{"formula": "B-O5Ta2", "case": "P = 2 GPa", "xc": "DFT-r2SCAN", "average electron effective mass [m₀]": 1.77}